transition-state theory on rev-vdW-DF2//r2SCAN+rVV10 (no better than guessing on published processes) gives the initial uptake of (benzene)(1,3-cyclohexadiene)ruthenium after the inhibitor bis(dimethylamino)dimethylsilane (100 Pa; a full layer wherever it stays) on uncovered TiN(100) vs. amorphous Si3N4 functionalized with NH2 at 4.3/nm² and NH at 4.3/nm² (precursor partial pressure 10 Pa) (remark: this method missed its lab check on sticking probabilities; first steps on ideal surfaces, not a film's selectivity; one patch of a glass that a learned potential made; the limits are for a further step that takes 1 s or no time; the slab has a lower form; this approach missed its lab check on selectivity; uptake on Si3N4 may be too low; uptake on TiN(100) is rough) a lower-bound log₁₀ uptake-rate ratio, TiN(100)/Si3N4, at 150 °C of 16.0, a lower-bound log₁₀ uptake-rate ratio, TiN(100)/Si3N4, at 250 °C of 13.8, a lower-bound log₁₀ uptake-rate ratio, TiN(100)/Si3N4, at 350 °C of 12.1, an upper bound of the log10 uptake-rate ratio of TiN(100) to Si3N4 at 150 °C of 21.7, an upper bound of the log10 uptake-rate ratio of TiN(100) to Si3N4 at 250 °C of 21.2 and an upper bound of the log10 uptake-rate ratio of TiN(100) to Si3N4 at 350 °C of 19.5.